compound & symmetry & system & method & remark & result \\
\hline
gaseous Ta(NEt)F3 & - & name: (ethylimido)trifluorotantalum & ωB97X-D3(BJ) & - & zero point energy (ZPE) 2.122 eV \\
amorphous Ta2O5 & - & reaction Ta-O + H2O → Ta-OH + H-O of one molecule with one Ta-O bond, at one 2.05 Å bond picked as typical, with the attacked Ta bonded to 6 O, and the leaving O to 3 Ta at angles of 108° and 124° to the bond & r2SCAN+rVV10 & this method missed its lab check on reaction energies; a learned potential made the glass; other bonds change too; the search is unsure in glasses with a metal; the attacked bond doesn't fully break & ΔE$_{r}$ with respect to the isolated gas molecule and the empty glass host (exothermic if < 0) -0.15 eV \\
pseudomorphic Ti on Mo(110) & - & 1 monolayer & r2SCAN+rVV10 & - & electron work function 4.12 eV; min. distance, first deposited layer to substrate molybdenum atoms 2.67 angstrom; Bader charge per atom in the first layer 0.44 e; absolute value of the Hirshfeld-projected spin moment per atom, top layer 1.13 Bohr magnetons; surface d-band center vs. E$_{F}$, top layer 1.38 eV \\
the transition state of the gas-phase ligand exchange BCl3 + SiH4 → BHCl2 + SiH3Cl & - & singlet path & ωB97X-D3(BJ) & - & absolute value of the imaginary frequency 282 1/cm; boron–silicon interatomic distance for the additional bond joining the reactants 2.45 angstrom; Mayer bond index of the additional B–Si bond joining the two reactants 0.19; overall charge on the first reactant's atoms by Hirshfeld (stockholder) partitioning -0.16 e \\
Nb5B6 & Cmmm & r2SCAN structure, axes a < c < b & PBEsol + Boltzmann transport with a constant mean free path & the same calculation in r2SCAN missed its lab check & 295 K ordinary Hall coeff. (low field, B along a, − for electrons, + for holes) -4.82 ×10⁻¹⁰ m³/C; ordinary R$_{H}$ (B ∥ b, B → 0, 295 K) -2.61 ×10⁻¹⁰ m³/C; R$_{H}$ (ordinary, B → 0, B ∥ c, T = 295 K, negative if electron-like) -1.02 ×10⁻¹⁰ m³/C; ordinary Hall coefficient R$_{0}$ in the weak-field limit at 295 K, averaged over directions (negative for electron-like carriers) -2.82 ×10⁻¹⁰ m³/C \\
the gas-phase reaction [Ga(NMe2)]2 → 2 Ga(NMe2) & - & - & a collision-limit estimate on ωB97M-V//PBE0-D3(BJ) & not checked against measurements & log10 of the upper limit to the high-pressure-limit rate constant (s⁻¹) at 200 °C 9.2; log10 of the upper limit to the high-pressure-limit rate constant (s⁻¹) at 300 °C 10.8; log10 of the upper limit to the high-pressure-limit rate constant (s⁻¹) at 400 °C 11.9 \\
free-standing (110) film of 16 cation layers cut from zinc blende (F-43m) GaN & - & indexed on a 4.5 × 4.5 × 4.5 Å cell, bare & r2SCAN+rVV10 & this method missed its lab check & deviation of the cation interplanar spacing d_7,8 from its bulk value (planes indexed from the surface, averaged over the two film surfaces) -0.1 %; deviation of the cation interplanar spacing d_8,9 from its bulk value (planes indexed from the surface, averaged over the two film surfaces) -0.1 % \\
the aqueous cleavage of the Si-H bond of SiH(SiH3)2-H (a cluster model of silicon) by water (helped by ethylenediamine) & - & 3 further explicit waters, etchant at 1 mol/L, associative path & ωB97M-V/SMD//B3LYP-D4 & this method missed its lab check & electronic part (gas phase) of the Gibbs activation barrier at 25 °C 63.6 kJ/mol; implicit solvation term in ΔG‡ (25 °C) -22.3 kJ/mol; ZPE contribution to ΔG‡ at 25 °C -5.8 kJ/mol; thermal enthalpy correction to ΔG‡ (excluding ZPE) at 25 °C 0.4 kJ/mol; -TΔS term in the Gibbs free energy barrier at 25 °C 49.4 kJ/mol \\
180° DW on (10-10) in wurtzite-type Al$_{0.741}$Sc$_{0.130}$Y$_{0.130}$N & - & the zigzag inversion boundary IDB*, one random arrangement of 216 sites & r2SCAN on r2SCAN+rVV10 geometries & not checked against measurements & domain wall energy density 151 mJ/m²; average activation energy per unit wall area for moving a flat domain wall by one step 388 mJ/m² \\
a 3-atom Al cluster on bare GaAs(110) & - & unreacted with the surface & rev-vdW-DF2 & the same calculation in r2SCAN+rVV10 missed its lab check; may include a change of the surface itself; an atom lies within the surface; the flat form isn't level & energy of the heaped or upright form less the flat-lying form 0.74 eV \\
amorphous Al$_{2}$O$_{3}$ surface with an OH density of 7.2 nm⁻² & - & trimethylaluminium adsorbed on a full inhibitor layer of (dimethylamino)trimethylsilane (bound by SiMe3(NMe2) + H* → SiC3H9* + C2H7N; 2.7 per nm²), less one molecule per cell,, 1.11 nm² cell, gas at 10 Pa & transition-state theory on r2SCAN+rVV10 & not checked against measurements; one patch of a glass that a learned potential made; the slab has a lower form; with estimated vibrations & log10 of the fractional coverage of physisorbed or chemisorbed intact molecules in equilibrium with the gas at 250 °C, not counting reactions 0.0 \\
H atom adsorbed on Ru(0001) at a CN precoverage of 3.9 nm⁻² & - & 1.02 nm² cell & rev-vdW-DF2 & - & Bader charge on the adsorbate (net) -0.21 e; work function shift upon adsorption -0.01 eV; wavenumber of the stiffest harmonic adsorbate mode 1196 1/cm \\
gas-phase reaction Pd(acac)2 + HF → PdF(acac) + Hacac & - & acac: acetylacetonato & transition-state theory on CCSD(T)//PBE0-D3(BJ) & not checked against measurements; the saddle lies below the separated products; the barrier from the reactants' complex may be much higher & common logarithm of the pseudo-unimolecular rate constant in s⁻¹ at 200 °C with the co-reactant at 100 Pa -8.6; common logarithm of the pseudo-unimolecular rate constant in s⁻¹ at 300 °C with the co-reactant at 100 Pa -5.3; common logarithm of the pseudo-unimolecular rate constant in s⁻¹ at 400 °C with the co-reactant at 100 Pa -2.9 \\
PdSb$_{2}$ & Pa-3 & r2SCAN structure & r2SCAN + spin-orbit coupling & - & ρλ at constant λ 33.3 ×10⁻¹⁶ Ω m² \\
clean TiN(100) surface & - & reaction RuO4 → RuO3* + O* at a full inhibitor layer of acetylacetone (enol) (bound by Hacac → C5H7O2* + ½ H2; 3.4 per nm²), 1.78 nm² cell & optB88-vdW//r2SCAN+rVV10 & not checked against measurements & ΔE, separated reactants → adsorbed products -2.73 eV \\
H abstraction from adsorbed cyclo[CH$_{2}$CH$_{2}$CHCHCH$_{2}$CHCHCH] giving adsorbed cyclo[CH$_{2}$CHCHCHCH$_{2}$CHCHCH] and adsorbed H on Al-terminated θ-CuAl$_{2}$(001) & - & - & r2SCAN+rVV10//rev-vdW-DF2 & not checked against measurements & ΔE$_{r}$ (each adsorbed species calculated separately) 0.32 eV \\
reaction SiCH3* + H* → CH4* + Si* on Si-terminated C49-TiSi2(021) (axes a < c < b) & - & - & rev-vdW-DF2 & not checked against measurements & ΔE$_{r}$ (each adsorbed species calculated separately) 0.56 eV \\
SiO$_{2}$/Si(001) under 1.5% biaxial compressive strain & - & O atom (bonded to 2 Si at 1.63 to 1.65 Å with an angle of 132°; 3.3 Å from the defect's centre; 1.8 Å into the amorphous SiO2 from the interface) at an O vacancy (charge 0; 0.4 Å into the Si from the interface) in a stack & r2SCAN ΔSCF on HSE06 geometries & atoms' shifts narrowly missed their lab check; one small model of the interface & XPS binding-energy shift of O 1s from the same atom's defect-free value 0.04 eV \\
wurtzite AlN with 8.33% Y on the cation sublattice & - & stress-free, one quasi-random Al44Y4N48 cell & HSE06 on r2SCAN+rVV10 geometries & this method missed its lab check & computed E$_{g}$ (counting any defect levels) 4.96 eV \\
Mo$_{6}$S$_{8}$Sn Chevrel phase & - & r2SCAN structure & r2SCAN + spin-orbit coupling & - & Fermi velocity averaged over the Fermi surface 1.71 ×10⁵ m/s \\
amorphous In-Ga-Zn-O (In:Ga:Zn = 4:2:3) & - & O atom (bonded to 1 In, 1 Ga and 1 Zn at 1.83 to 2.21 Å) (the lower in coupling of 2 such), defect-free, quenched sample 3 & HSE06 on r2SCAN geometries & such values missed their lab check; a learned potential made the glass & ¹⁷O quadrupolar coupling constant C_Q 2.51 MHz \\
amorphous In-Ga-Zn-O (In:Ga:Zn = 10:1:1) & - & Ga atom (bonded to 4 O; 3.46 Å from the defect) at interstitial H (charge -1; as a hydroxyl; nearest metals Ga at 2.4 Å, In at 2.4 Å, Zn at 2.6 Å, In at 2.8 Å and In at 3.1 Å) & DFT (r2SCAN) & not checked against measurements; a learned potential made the glass; metals trap two of the electrons, and in HSE06 such forms are almost never as stable as charge +1; includes a lasting rearrangement of the glass; without the cell's charged background, about 0.2 eV higher per unit of positive charge; with the core hole its sign may differ & Ga 1s binding energy shift in the initial-state approximation, relative to the Ga mean in the pristine film 0.09 eV; Ga 1s BE shift (initial state only, same atom, defective minus pristine) -0.06 eV \\
CO2 adsorbed on AlN(0001), with NH2 on three in four of the top Al atoms and NH3 on the rest & - & coverage 1.00 per nm², reacted: CH2NO2 (with NH2 from the surface, on Al) & r2SCAN+rVV10 & not checked against measurements; the slab has an unscreened polarization field; other products may be lower & E$_{ads}$ for reactive adsorption from the gas phase (negative if exothermic) -1.02 eV \\
wurtzite AlN with Zn on 8.33% of the cation sites and Hf on 8.33% of the cation sites & - & (0001) film at +2% biaxial strain, one quasi-random Al40Zn4Hf4N48 cell, single domain & DFT (LDA) & the same calculation in r2SCAN+rVV10 missed its lab check & piezoelectric strain coefficient d$_{33}$,f of a clamped thin film, normal to the film plane 9.68 pm/V \\
Si & - & B–Cr complex ($\mathrm{B_{Si}}$–$\mathrm{Cr_{i}}$), charge 0, spin 5/2, about C3v symmetry, nucleus: Si with 1 B at 2.16 Å, 3 Si at 2.37 to 2.46 Å and 1 Cr at 2.59 Å, 2.59 Å from the atom with the most spin, mean of 3 alike & hybrid DFT (HSE06) & the isotropic part lacks core polarization & ²⁹Si isotropic hyperfine coupling constant 4.65 MHz; silicon-29 dipolar hyperfine coupling constant (A∥ − A$_{iso}$)/2 -1.54 MHz \\
gas-phase abstraction Co(tmeda)Cl2 + CH3 → Co(CH3N(CH3)CH2CHN(CH3)CH3)Cl2 + CH4 & - & tmeda: tetramethylethylenediamine & ωB97X-D3(BJ) & spin-contaminated & S(TS) − S(separated reactants) at 298 K and 1 bar on the triplet path -137.2 J/(mol K); ZPE correction to ΔH‡ (triplet surface, relative to separated reactants) -3.6 kJ/mol \\
tetragonal α-cristobalite SiO$_{2}$(101) slab covered by 2.4 OSi(CH3)3 and 2.4 OH per nm² & - & etch step (*O)Si(CH3)3 + HF(g) → *OH + SiF(CH3)3(g) (HF breaking the last Si-O back bond), 1.63 nm² cell & rev-vdW-DF2//r2SCAN+rVV10 & not checked against measurements & adsorption energy before reaction (negative if bound) -0.54 eV; ΔE (separated reactants → separated products) -0.44 eV; reaction energy from the separated reactants to the separated products, at the best site found -0.54 eV; reaction energy from the separated reactants to the adsorbed products, before desorption -0.98 eV; desorption energy of the gaseous reaction product 0.54 eV \\
atomic H adsorbed on a free monolayer of MoSe2 & - & coverage 0.66 per nm² & rev-vdW-DF2//r2SCAN+rVV10 & not checked against measurements & adsorption energy, defined as E(adsorbate/surface) − E(surface) − E(free adsorbate) -1.12 eV; energy of adsorption from half an isolated H$_{2}$ molecule 1.31 eV \\
polar Pca2₁ phase of ZrO$_{2}$ with 6.25 cat.% Gd and compensating vacancies on 1.56% of O sites & - & clamped to the polar phase's (111) plane at +1% biaxial strain, in its own lowest orientation, one quasi-random Zr30Gd2O63 cell & r2SCAN+rVV10 & not checked against measurements & pseudocubic lattice parameter, shortest axis 5.107 angstrom; intermediate pseudocubic lattice constant 5.150 angstrom; longest pseudocubic lattice constant 5.296 angstrom \\
the gas-phase dissociative electron attachment e⁻ + InHI → InI⁻ + H & - & - & B2GP-PLYP-D3(BJ)//ωB97X-D3(BJ) & not checked against measurements & thermochemical threshold at 0 K 0.09 eV \\
amorphous InGaZnO4 (cooled at 3 K/ps) & - & O atom (bonded to 3 In at 2.06 to 2.13 Å), defect-free, quenched sample 4 & r2SCAN with semicore states & such values missed their lab check; a learned potential made the glass & ¹⁷O quadrupolar coupling constant C_Q 3.91 MHz \\
ferroelectric LiO$_{3}$Ta & - & Si dopant on a Li site, with the pure elements as reservoirs & rev-vdW-DF2 with HSE06 band edges & not checked against measurements & formation energy (E$_{F}$ = E$_{g}$/2) -1.62 eV; energetically most favorable charge state, Fermi level halfway between VBM and CBM 3 e \\